{"compound": "O-deficient orthorhombic Pca2_1 HfO₂ with uncompensated vacancies on 3.12% of the O sites", "system": "(111) film at +2% biaxial strain, Hf32O62 cell, single domain, axis 1 the long one and 3 along the polarization as counted from fluorite", "method": "LDA", "remark": "not checked against measurements", "e33 piezoelectric coefficient [C/m²]": -1.60, "e31 piezoelectric coefficient [C/m²]": -1.63, "e32 piezoelectric coefficient [C/m²]": -1.42, "e15 piezoelectric coefficient [C/m²]": -0.24, "e24 piezoelectric coefficient [C/m²]": 0.75}
{"compound": "polar orthorhombic (Pca21) ZrO2 with uncompensated vacancies on 3.12% of the O sites", "system": "(001) film at +2% biaxial strain, Zr32O62 cell, single domain, axis 1 the long one and 3 along the polarization as counted from fluorite", "method": "r²SCAN+rVV10", "remark": "not checked against measurements", "e33 piezoelectric coefficient [C/m²]": -2.62, "e31 piezoelectric coefficient [C/m²]": -2.63, "e32 piezoelectric coefficient [C/m²]": -2.12, "e15 piezoelectric coefficient [C/m²]": -0.49, "e24 piezoelectric coefficient [C/m²]": 0.56}
{"compound": "wurtzite-type ZnO with sodium substituted on 4.17% and boron on 4.17% of the cation sites", "system": "stress-free, one quasi-random Zn44Na2B2O48 cell, single domain", "method": "r²SCAN+rVV10", "remark": "not checked against measurements", "e33 piezoelectric coefficient [C/m²]": 1.26, "e31 piezoelectric coefficient [C/m²]": -0.61, "e15 piezoelectric coefficient [C/m²]": -0.51, "effective piezoelectric stress coefficient e31,f of a clamped film [C/m²]": -1.26}
{"compound": "wurtzite-type GaN with strontium substituted on 4.17% and hafnium on 4.17% of the cation sites", "system": "stress-free, one quasi-random Ga44Sr2Hf2N48 cell, single domain", "method": "HSE06", "remark": "not checked against measurements", "e33 piezoelectric coefficient [C/m²]": 0.95, "e31 piezoelectric coefficient [C/m²]": -0.42, "e15 piezoelectric coefficient [C/m²]": -0.30, "effective piezoelectric stress coefficient e31,f of a clamped film [C/m²]": -0.71}
{"compound": "polar o-Hf₀.₅Zr₀.₅O₂ with 6.25% of the cations replaced by Sc and 1.56% of the O sites left vacant as compensation", "system": "(111) film at +1% biaxial strain, one quasi-random Hf15Zr15Sc2O63 cell, single domain, axis 1 the long one and 3 along the polarization as counted from fluorite", "method": "PBEsol", "remark": "not checked against measurements", "e33 piezoelectric coefficient [C/m²]": -1.11, "e31 piezoelectric coefficient [C/m²]": -1.59, "e32 piezoelectric coefficient [C/m²]": -1.49, "e15 piezoelectric coefficient [C/m²]": -0.25, "e24 piezoelectric coefficient [C/m²]": 0.73}
{"compound": "polar o-ZrO₂ with 6.25% of the cations replaced by Sc and 1.56% of the O sites left vacant as compensation", "system": "(111) film at -3% biaxial strain, one quasi-random Zr30Sc2O63 cell, single domain, axis 1 the long one and 3 along the polarization as counted from fluorite", "method": "LDA", "remark": "not checked against measurements", "e33 piezoelectric coefficient [C/m²]": -2.89, "e31 piezoelectric coefficient [C/m²]": -0.11, "e32 piezoelectric coefficient [C/m²]": -2.19, "e15 piezoelectric coefficient [C/m²]": 0.05, "e24 piezoelectric coefficient [C/m²]": 0.89}
{"compound": "wurtzite-type GaN with magnesium substituted on 12.5% and silicon on 12.5% of the cation sites", "system": "stress-free, one quasi-random Ga36Mg6Si6N48 cell, single domain", "method": "LDA", "remark": "not checked against measurements", "e33 piezoelectric coefficient [C/m²]": 0.93, "e31 piezoelectric coefficient [C/m²]": -0.47, "e15 piezoelectric coefficient [C/m²]": -0.33, "effective piezoelectric stress coefficient e31,f of a clamped film [C/m²]": -0.73}
{"compound": "wurtzite-type AlN with zinc substituted on 8.33% and hafnium on 8.33% of the cation sites", "system": "(0001) film at -3% biaxial strain, one quasi-random Al40Zn4Hf4N48 cell, single domain", "method": "PBEsol", "remark": "not checked against measurements", "e33 piezoelectric coefficient [C/m²]": 1.31, "e31 piezoelectric coefficient [C/m²]": -0.85, "e15 piezoelectric coefficient [C/m²]": -0.57, "effective piezoelectric stress coefficient e31,f of a clamped film [C/m²]": -1.28}
{"compound": "Lu-substituted wurtzite AlN (16.7% cation-site substitution)", "system": "(0001) film at -2% biaxial strain, one quasi-random Al40Lu8N48 cell, single domain", "method": "r2SCAN", "remark": "not checked against measurements", "e33 piezoelectric coefficient [C/m²]": 1.31, "e31 piezoelectric coefficient [C/m²]": -0.73, "e15 piezoelectric coefficient [C/m²]": -0.46, "effective piezoelectric stress coefficient e31,f of a clamped film [C/m²]": -1.21}
{"compound": "Sc-substituted wurtzite GaN (8.33% cation-site substitution)", "system": "(0001) film at +3% biaxial strain, one quasi-random Ga44Sc4N48 cell, single domain", "method": "PBEsol", "remark": "not checked against measurements", "e33 piezoelectric coefficient [C/m²]": 1.48, "e31 piezoelectric coefficient [C/m²]": -0.20, "e15 piezoelectric coefficient [C/m²]": -0.13, "effective piezoelectric stress coefficient e31,f of a clamped film [C/m²]": -0.68}
{"compound": "polar o-HfO₂ with 6.25% of the cations replaced by Sr and 3.12% of the O sites left vacant as compensation", "system": "(111) film at 0% biaxial strain, one quasi-random Hf30Sr2O62 cell, single domain, axis 1 the long one and 3 along the polarization as counted from fluorite", "method": "LDA", "remark": "not checked against measurements", "e33 piezoelectric coefficient [C/m²]": -1.46, "e31 piezoelectric coefficient [C/m²]": -1.01, "e32 piezoelectric coefficient [C/m²]": -1.54, "e15 piezoelectric coefficient [C/m²]": -0.16, "e24 piezoelectric coefficient [C/m²]": 0.54}
{"compound": "wurtzite-type GaN with calcium substituted on 8.33% and tin on 8.33% of the cation sites", "system": "stress-free, one quasi-random Ga40Ca4Sn4N48 cell, single domain", "method": "LDA", "remark": "not checked against measurements", "e33 piezoelectric coefficient [C/m²]": 1.05, "e31 piezoelectric coefficient [C/m²]": -0.50, "e15 piezoelectric coefficient [C/m²]": -0.37, "effective piezoelectric stress coefficient e31,f of a clamped film [C/m²]": -0.84}
{"compound": "Cd-substituted wurtzite ZnO (4.17% cation-site substitution)", "system": "stress-free, one quasi-random Zn46Cd2O48 cell, single domain", "method": "r²SCAN+rVV10", "remark": "not checked against measurements", "e33 piezoelectric coefficient [C/m²]": 1.34, "e31 piezoelectric coefficient [C/m²]": -0.67, "e15 piezoelectric coefficient [C/m²]": -0.53, "effective piezoelectric stress coefficient e31,f of a clamped film [C/m²]": -1.41}
{"compound": "polar o-ZrO₂ with 3.12% of the cations replaced by Be and 1.56% of the O sites left vacant as compensation", "system": "(111) film at +2% biaxial strain, one quasi-random Zr31BeO63 cell, single domain, axis 1 the long one and 3 along the polarization as counted from fluorite", "method": "PBEsol", "remark": "not checked against measurements", "e33 piezoelectric coefficient [C/m²]": -1.93, "e31 piezoelectric coefficient [C/m²]": -2.11, "e32 piezoelectric coefficient [C/m²]": -2.07, "e15 piezoelectric coefficient [C/m²]": -0.11, "e24 piezoelectric coefficient [C/m²]": 0.83}
{"compound": "Lu-substituted wurtzite Al₀.₇₅Sc₀.₂₅N (4.17% cation-site substitution)", "system": "stress-free, one quasi-random Al34Sc12Lu2N48 cell, single domain", "method": "r2SCAN", "remark": "not checked against measurements", "e33 piezoelectric coefficient [C/m²]": 2.19, "e31 piezoelectric coefficient [C/m²]": -0.69, "e15 piezoelectric coefficient [C/m²]": -0.26, "effective piezoelectric stress coefficient e31,f of a clamped film [C/m²]": -1.85}
{"compound": "polar o-ZrO₂ with 6.25% of the cations replaced by Al and 1.56% of the O sites left vacant as compensation", "system": "(111) film at +1% biaxial strain, one quasi-random Zr30Al2O63 cell, single domain, axis 1 the long one and 3 along the polarization as counted from fluorite", "method": "PBEsol", "remark": "not checked against measurements", "e33 piezoelectric coefficient [C/m²]": -1.24, "e31 piezoelectric coefficient [C/m²]": -1.56, "e32 piezoelectric coefficient [C/m²]": -2.02, "e15 piezoelectric coefficient [C/m²]": -0.28, "e24 piezoelectric coefficient [C/m²]": 1.10}
{"compound": "polar orthorhombic (Pca21) HfO2 with In on 6.25% of the cation sites and compensating vacancies on 1.56% of the O sites", "system": "(001) film at 0% biaxial strain, one quasi-random Hf30In2O63 cell, single domain, axis 1 the long one and 3 along the polarization as counted from fluorite", "method": "LDA", "remark": "not checked against measurements", "e33 piezoelectric coefficient [C/m²]": -1.26, "e31 piezoelectric coefficient [C/m²]": -1.12, "e32 piezoelectric coefficient [C/m²]": -1.17, "e15 piezoelectric coefficient [C/m²]": -0.07, "e24 piezoelectric coefficient [C/m²]": 0.67}
{"compound": "wurtzite-type GaN with calcium substituted on 16.7% and titanium on 16.7% of the cation sites", "system": "(0001) film at -2% biaxial strain, one quasi-random Ga32Ca8Ti8N48 cell, single domain", "method": "LDA", "remark": "not checked against measurements", "e33 piezoelectric coefficient [C/m²]": 0.84, "e31 piezoelectric coefficient [C/m²]": -0.63, "e15 piezoelectric coefficient [C/m²]": -0.42, "effective piezoelectric stress coefficient e31,f of a clamped film [C/m²]": -1.01}
{"compound": "wurtzite AlN with Zn on 8.33% of the cation sites and Zr on 8.33% of the cation sites", "system": "(0001) film at 0% biaxial strain, one quasi-random Al40Zn4Zr4N48 cell, single domain", "method": "r²SCAN+rVV10", "remark": "not checked against measurements", "e33 piezoelectric coefficient [C/m²]": 1.76, "e31 piezoelectric coefficient [C/m²]": -0.66, "e15 piezoelectric coefficient [C/m²]": -0.33, "effective piezoelectric stress coefficient e31,f of a clamped film [C/m²]": -1.29}
{"compound": "polar o-Hf₀.₅Zr₀.₅O₂ with 18.8% of the cations replaced by Al and 4.69% of the O sites left vacant as compensation", "system": "stress-free, one quasi-random Hf13Zr13Al6O61 cell, single domain, axis 1 the long one and 3 along the polarization as counted from fluorite", "method": "LDA", "remark": "not checked against measurements", "e33 piezoelectric coefficient [C/m²]": -1.53, "e31 piezoelectric coefficient [C/m²]": -0.38, "e32 piezoelectric coefficient [C/m²]": -0.81, "e15 piezoelectric coefficient [C/m²]": 0.08, "e24 piezoelectric coefficient [C/m²]": 0.48}
{"compound": "polar orthorhombic (Pca21) HfO2 with Mn on 9.38% of the cation sites and compensating vacancies on 4.69% of the O sites", "system": "stress-free, one quasi-random Hf29Mn3O61 cell, single domain, axis 1 the long one and 3 along the polarization as counted from fluorite", "method": "PBEsol", "remark": "not checked against measurements; the polar phase is strongly distorted", "e33 piezoelectric coefficient [C/m²]": 0.51, "e31 piezoelectric coefficient [C/m²]": 0.78, "e32 piezoelectric coefficient [C/m²]": -0.40, "e15 piezoelectric coefficient [C/m²]": -0.12, "e24 piezoelectric coefficient [C/m²]": 0.84}
{"compound": "wurtzite Al₀.₆₇Sc₀.₃₃N with substitutional Mg (4.17% of cations) and substitutional O (4.17% of anions)", "system": "stress-free, one quasi-random Al30Sc16Mg2N46O2 cell, single domain", "method": "PBEsol", "remark": "not checked against measurements", "e33 piezoelectric coefficient [C/m²]": 3.07, "e31 piezoelectric coefficient [C/m²]": -0.83, "e15 piezoelectric coefficient [C/m²]": -0.23, "effective piezoelectric stress coefficient e31,f of a clamped film [C/m²]": -3.34}
{"compound": "wurtzite GaN with B on 20.8% of the cation sites", "system": "stress-free, one quasi-random Ga38B10N48 cell, single domain", "method": "r²SCAN+rVV10", "remark": "not checked against measurements; functionals disagree widely", "e33 piezoelectric coefficient [C/m²]": 0.08}
{"compound": "polar o-Hf₀.₅Zr₀.₅O₂ with 3.12% of the cations replaced by Zn and 1.56% of the O sites left vacant as compensation", "system": "(001) film at +2% biaxial strain, one quasi-random Zr16Hf15ZnO63 cell, single domain, axis 1 the long one and 3 along the polarization as counted from fluorite", "method": "PBEsol", "remark": "not checked against measurements", "e33 piezoelectric coefficient [C/m²]": -1.89, "e31 piezoelectric coefficient [C/m²]": -2.72, "e32 piezoelectric coefficient [C/m²]": -1.88, "e15 piezoelectric coefficient [C/m²]": -0.50, "e24 piezoelectric coefficient [C/m²]": 0.52}
{"compound": "w-AlN:Y with Y at 8.33% of cation sites, filling adjacent (0001) cation layers successively", "system": "stress-free, Al44Y4N48 cell, single domain", "method": "LDA", "remark": "not checked against measurements", "e33 piezoelectric coefficient [C/m²]": 1.70, "e31 piezoelectric coefficient [C/m²]": -0.62, "e15 piezoelectric coefficient [C/m²]": -0.44, "effective piezoelectric stress coefficient e31,f of a clamped film [C/m²]": -1.26}
{"compound": "wurtzite AlN with La on 16.7% of the cation sites, with the dopants filling adjacent basal planes in turn", "system": "stress-free, Al40La8N48 cell, single domain", "method": "r²SCAN+rVV10", "remark": "not checked against measurements", "e33 piezoelectric coefficient [C/m²]": 1.33, "e31 piezoelectric coefficient [C/m²]": -0.48, "e15 piezoelectric coefficient [C/m²]": -0.75, "effective piezoelectric stress coefficient e31,f of a clamped film [C/m²]": -0.97}
{"compound": "wurtzite-type GaN with magnesium substituted on 8.33% and silicon on 8.33% of the cation sites", "system": "(0001) film at 0% biaxial strain, one quasi-random Ga40Mg4Si4N48 cell, single domain", "method": "PBEsol", "remark": "not checked against measurements", "e33 piezoelectric coefficient [C/m²]": 0.78, "e31 piezoelectric coefficient [C/m²]": -0.44, "e15 piezoelectric coefficient [C/m²]": -0.30, "effective piezoelectric stress coefficient e31,f of a clamped film [C/m²]": -0.65}
{"compound": "Ga-substituted wurtzite Al₀.₆₇Sc₀.₃₃N (16.7% cation-site substitution)", "system": "(0001) film at -2% biaxial strain, one quasi-random Al24Sc16Ga8N48 cell, single domain", "method": "LDA", "remark": "not checked against measurements", "e33 piezoelectric coefficient [C/m²]": 1.79, "e31 piezoelectric coefficient [C/m²]": -0.78, "e15 piezoelectric coefficient [C/m²]": -0.42, "effective piezoelectric stress coefficient e31,f of a clamped film [C/m²]": -1.77}
{"compound": "polar o-Hf₀.₅Zr₀.₅O₂ with 6.25% of the cations replaced by Ga and 1.56% of the O sites left vacant as compensation", "system": "(001) film at -3% biaxial strain, one quasi-random Hf15Zr15Ga2O63 cell, single domain, axis 1 the long one and 3 along the polarization as counted from fluorite", "method": "r²SCAN+rVV10", "remark": "not checked against measurements; functionals disagree widely", "e33 piezoelectric coefficient [C/m²]": -0.02}
{"compound": "Sb-substituted wurtzite GaN (8.33% cation-site substitution)", "system": "stress-free, one quasi-random Ga44Sb4N48 cell, single domain", "method": "r²SCAN+rVV10", "remark": "not checked against measurements", "e33 piezoelectric coefficient [C/m²]": 0.16, "e31 piezoelectric coefficient [C/m²]": 0.03, "e15 piezoelectric coefficient [C/m²]": -0.28, "effective piezoelectric stress coefficient e31,f of a clamped film [C/m²]": -0.02}
{"compound": "wurtzite AlN with Ca on 4.17% of the cation sites and O on 4.17% of the anion sites", "system": "stress-free, one quasi-random Al46Ca2N46O2 cell, single domain", "method": "LDA", "remark": "not checked against measurements", "e33 piezoelectric coefficient [C/m²]": 1.75, "e31 piezoelectric coefficient [C/m²]": -0.68, "e15 piezoelectric coefficient [C/m²]": -0.38, "effective piezoelectric stress coefficient e31,f of a clamped film [C/m²]": -1.29}
{"compound": "wurtzite AlN:Hf with 6.25% cation-site substitution and 2.08% of cation sites vacant for charge compensation", "system": "(0001) film at +1% biaxial strain, one quasi-random Al44Hf3N48 cell, single domain", "method": "r2SCAN", "remark": "not checked against measurements", "e33 piezoelectric coefficient [C/m²]": 1.88, "e31 piezoelectric coefficient [C/m²]": -0.50, "e15 piezoelectric coefficient [C/m²]": -0.24, "effective piezoelectric stress coefficient e31,f of a clamped film [C/m²]": -1.17}